Calculated properties

## ordered Si<sub>0.75</sub>Sn<sub>0.25</sub> [P-4m2], biaxially strained by -1.6% in the (001) plane
GGA-PBE results
strain perpendicular to the (001) plane: 1.253 %

## LaYAl2O6 [I-42m], -2% biaxial strain in the (001) plane
GGA-PBE results
strain perpendicular to the (001) plane: 1.563 %

## niobium dioxide (NbO<sub>2</sub>) [I4<sub>1</sub>/amd], biaxially strained by -0.5% in the (001) plane
r²SCAN results
strain perpendicular to the (001) plane: 0.171 %

## Fe<sub>5</sub>B<sub>2</sub>Si [I4/mcm], biaxially strained by -1.6% in the (001) plane
GGA-PBE results
strain perpendicular to the (001) plane: 1.667 %

## LaYPt<sub>4</sub>Ga<sub>4</sub> [P4mm], biaxially strained by +1% in the (001) plane
GGA-PBEsol results
strain perpendicular to the (001) plane: -1.390 %

## BaSrZr<sub>2</sub>O<sub>6</sub> [P4/mmm], biaxially strained by +3.6% in the (001) plane
r²SCAN results
strain perpendicular to the (001) plane: -1.575 %

## KNbO<sub>2</sub>S [P4mm], biaxially strained by +1.5% in the (001) plane
GGA-PBE results
strain perpendicular to the (001) plane: -1.957 %

## NiCuAl<sub>2</sub> [P4/mmm], biaxially strained by -2% in the (001) plane
GGA-PBE results
strain perpendicular to the (001) plane: 2.781 %

## BaSrRuO<sub>4</sub> [I4mm], biaxially strained by -1% in the (001) plane
GGA-PBEsol results
strain perpendicular to the (001) plane: 0.669 %

## Ba<sub>2</sub>ZrSnO<sub>6</sub> [P4/mmm], biaxially strained by -1.2% in the (001) plane
GGA-PBE results
strain perpendicular to the (001) plane: 0.725 %

## La2WO6 [I-42m], -1% biaxial strain in the (001) plane
GGA-PBEsol results
strain perpendicular to the (001) plane: 1.012 %

## Ba<sub>3</sub>HfTi<sub>2</sub>O<sub>9</sub> [P4mm], biaxially strained by -3.6% in the (001) plane
GGA-PBE results
strain perpendicular to the (001) plane: 10.26 %

## BST50 (BaSrTi<sub>2</sub>O<sub>6</sub>) [P4/mmm], biaxially strained by -1.5% in the (001) plane
DFT-LDA results
strain perpendicular to the (001) plane: 0.999 %

## EuBi<sub>2</sub>O<sub>4</sub>Br [P4/mmm], biaxially strained by +1.2% in the (001) plane
GGA-PBE results
strain perpendicular to the (001) plane: -0.837 %

## lithium hexafluoromanganate(IV) (Li<sub>2</sub>MnF<sub>6</sub>) [P4<sub>2</sub>/mnm], biaxially strained by -2.4% in the (001) plane
GGA-PBEsol results
strain perpendicular to the (001) plane: 1.386 %

## WMoGeSi<sub>3</sub> [P4mm], biaxially strained by +2% in the (001) plane
r²SCAN results
strain perpendicular to the (001) plane: -0.674 %